[PBEsol on r²SCAN geometries] Bi interstitial in a-W50Si20N30, relaxed from the largest voids, mean over sites (remark: not checked against measurements; a learned potential made the glass): insertion energy relative to bulk Bi = 1.73 eV
[RPBE on r²SCAN geometries] CoSi2 in Fm-3m, interstitial Os atom (remark: not checked against measurements): heat of solution of Os from bulk osmium = 0.41 eV
[r²SCAN+rVV10 on rescaled r²SCAN geometries] TiB2 in P6/mmm, bound N–vacancy pair, with the vacancy on the B site,, N next to 3 B, including the vacancy's formation, N taken from N2 gas, removed B referred to the pure element (remark: not checked against measurements): solution energy E_sol excluding zero-point energy = 2.88 eV, solution energy E_sol with r²SCAN ZPE = 2.88 eV
[PBEsol on r²SCAN geometries] Hf interstitial in a-Ti37Al27C36, relaxed from the largest voids, mean over sites (remark: not checked against measurements; a learned potential made the glass): insertion energy relative to bulk Hf = -0.36 eV
[RPBE on rescaled r²SCAN geometries] Ti2N in P4_2/mnm, bound B–vacancy pair, with the vacancy on the N site,, B next to 6 Ti, including the vacancy's formation, B taken from α-rhombohedral B, removed N referred to the pure element (remark: not checked against measurements): solution energy E_sol excluding zero-point energy = 2.48 eV
[PBEsol on r²SCAN geometries] TiSi in Pnma, Ir on Ti's site (remark: not checked against measurements): solution energy of Ir relative to bulk Ir and bulk Ti = 1.79 eV
[RPBE on r²SCAN geometries] Mo2C in Pbcn, Ge at the C position (remark: not checked against measurements): heat of solution of germanium (references: bulk Ge, diamond-phase carbon) = 4.28 eV
[optB86b-vdW on r²SCAN geometries] IrO2 in P4_2/mnm, Hf at the Ir position (remark: not checked against measurements): solution energy of Hf relative to bulk Hf and bulk Ir = -7.05 eV